Calculated properties

Q: What does RPBE on r2SCAN geometries give for Si on Mo's site in Mo (Im-3m) (remark: not checked against measurements)?
A: The Si defect formation energy (reference: elemental bulk Si) is -0.48 eV.

Task: estimate the DD-PBE0 on r2SCAN geometries result for an extra Mo atom in porous OSG (SiCOH) with CH3:Si = 2:3 (charge +1, Fermi level at mid-gap, mean over cells' lowest sites) (remark: not checked against measurements; the glass is a bond-switching model).
Answer: solution energy with a gas-phase Mo atom as reference -1.47 eV

Task: estimate the r2SCAN on r2SCAN+rVV10 geometries result for one Cl2 molecule in CH2-bridged OSG (SiCOH) with CH2 at 25% of the bridging sites (modeled as Si32C16O48H32) (at one cell's lowest site, centred 3.25 Å from the nearest atom of the undisturbed glass, closest contact Cl to O 2.90 Å) (remark: not checked against measurements; the glass is a bond-switching model; for the intact gas, which may also react with the glass).
Answer: ΔE_sol (free gas → dissolved state, negative if exothermic) -0.31 eV

Q: What does r2SCAN+rVV10 on rescaled r2SCAN geometries give for interstitial O in Mo3Al (Pm-3n) (most stable site, O taken from O2 gas) (remark: not checked against measurements)?
A: The solution energy E_sol excluding zero-point energy is -0.13 eV and the dissolution energy with r2SCAN zero-point correction is -0.07 eV.

Q: What does DFT (r2SCAN) give for an added Bi atom in a-SiCN:H (H content 39 at.%) (charge +1, Fermi level at mid-gap, mean over cells' lowest sites) (remark: not checked against measurements; the glass is a bond-switching model; the glass settled further in some cells)?
A: The solution energy with respect to elemental bulk Bi is 2.68 eV and the solution energy with a gas-phase Bi atom as reference is 0.40 eV.

Task: estimate the DD-PBE0 on r2SCAN geometries result for interstitial La in a-C:H (36 at.% H) (charge +1, Fermi level at mid-gap, mean over cells' lowest sites) (remark: not checked against measurements; the glass is a bond-switching model; the glass settled further in some cells).
Answer: solution energy with a gas-phase La atom as reference -3.10 eV

Q: What does r2SCAN+rVV10 give for one H2O molecule in amorphous La2O3 (at one cell's lowest site, centred 2.64 Å from the nearest atom of the undisturbed glass, closest contact H to O 1.54 Å) (remark: not checked against measurements; a learned potential made the glass; for the intact gas, which may also react with the glass; a structure isn't fully relaxed)?
A: The ΔE_sol (free gas → dissolved state, negative if exothermic) is -1.50 eV and the zero-point correction to the dissolution energy is 0.07 eV.

Q: What does r2SCAN+rVV10 on r2SCAN geometries give for an extra Li atom in hydrogenated amorphous silicon carbide (SiC:H) with 42% H (charge +1, Fermi level at mid-gap, mean over cells' lowest sites) (remark: not checked against measurements; the glass is a bond-switching model; the glass settled further in some cells)?
A: The solution energy with respect to elemental bulk Li is 0.00 eV and the solution energy with a gas-phase Li atom as reference is -1.62 eV.

Q: What does DFT (r2SCAN) give for the V_Nb–O complex in Al3Nb (No. 139) (O next to 4 Al, including the vacancy's formation, O taken from O2 gas, removed Nb referred to the pure element) (remark: not checked against measurements)?
A: The solution energy E_sol excluding zero-point energy is -0.74 eV and the ZPE-corrected solution energy is -0.73 eV.

Task: estimate the rev-vdW-DF2 on r2SCAN+rVV10 geometries result for one H2O molecule in Al2O3 (amorphous) (at one cell's lowest site, centred 1.75 Å from the nearest atom of the undisturbed glass, closest contact H to O 1.36 Å) (remark: not checked against measurements; a learned potential made the glass; bonds of the glass change; for the intact gas, which may also react with the glass).
Answer: ΔE_sol (free gas → dissolved state, negative if exothermic) 0.15 eV

Q: What does PBEsol on r2SCAN geometries give for an extra Ge atom in hydrogenated amorphous silicon carbonitride (SiCN:H) with 39% H (charge 0, mean over cells' lowest sites) (remark: not checked against measurements; the glass is a bond-switching model)?
A: The solution energy with respect to elemental bulk Ge is 1.13 eV and the solution energy with a gas-phase Ge atom as reference is -3.02 eV.

Task: estimate the DFT (r2SCAN) result for the point defect Ti_Ta in Si2Ta (No. 180) (rich limits set by the pure elements or spontaneous vacancies, ignoring other compounds) (remark: not checked against measurements).
Answer: defect formation energy of dissolved Ti, Ta-rich chemical potentials, bulk Ti reference -0.36 eV and defect formation energy of dissolved Ti, Si-rich chemical potentials, bulk Ti reference -1.74 eV